First-principles data

Formula	Case	Functional	Remark	ΔV (electrostatic potential averaged over atomic sites, layer 2 − layer 1, counted from the bottom) [mV]	ΔV (electrostatic potential averaged over atomic sites, layer 3 − layer 2, counted from the bottom) [mV]	ΔV (electrostatic potential averaged over atomic sites, layer 4 − layer 3, counted from the bottom) [mV]
4-layer GaSe in the AbbA-BccB-AbbA-BaaB stacking order	stacking listed bottom to top, anions in uppercase	DFT (LDA)	not checked against measurements	-23.1	32.9	-11.2